First-principles data

Q: What does r²SCAN give for TiAuIn [Cmcm]?
A: The net magnetization is 0.00 Bohr magnetons per atom.

Q: What does r²SCAN give for Mn2AcGe2 [I4/mmm, tetragonal]?
A: The density is 7.62 g/cm3, the energy above the convex hull of competing phases is -158 meV atom⁻¹, the crystal binding energy relative to isolated atoms is 4.16 eV/atom and the N(EF) is 0.29 per eV per atom.

Task: estimate the r²SCAN result for AuKSe2 [Pmmm, orthorhombic].
Answer: formation energy per atom -0.66 eV/atom

Task: estimate the HSE06 result for ZnTlBr3 [Pm-3m, cubic].
Answer: computed direct band gap 2.28 eV

Q: What does GGA-PBE give for MoGd2O4N [P-1, triclinic]?
A: The volume per atom is 14.2 Å³/atom.

Q: What does r2SCAN+U give for CoMn2F6 [P21/c]?
A: The formation energy per atom is -2.75 eV/atom.

Q: What does GGA-PBE give for orthorhombic perovskite cesium europium bromide [Pnma, orthorhombic]?
A: The density is 4.19 g/cm3, the energy above the convex hull of competing phases is -21 meV atom⁻¹ and the crystal binding energy relative to isolated atoms is 3.34 eV/atom.

Task: estimate the r2SCAN+rVV10 result for BiTlMg [Pnma, orthorhombic].
Answer: shear modulus 15 GPa and elastic modulus (E) 39.3 GPa

Task: estimate the GGA-PBE result for potassium tetrafluoroferrate(III) (KFeF4) [Cmc21, orthorhombic].
Answer: largest site-resolved magnetic moment 3.79 μ_B, Js 0.00 T and ferromagnetic stabilization energy relative to the lowest competing magnetic order -146 meV per magnetic atom

Task: estimate the r2SCAN+D4 result for Bi3O4I [C2/c, monoclinic].
Answer: net magnetization 0.00 Bohr magnetons per atom

Task: estimate the r²SCAN result for Cs2AsF5 [Cmcm].
Answer: formation energy per atom -2.69 eV/atom

Q: What does LAK give for ZnMg2P2 [P3m1, trigonal]?
A: The computed direct band gap is 2.30 eV.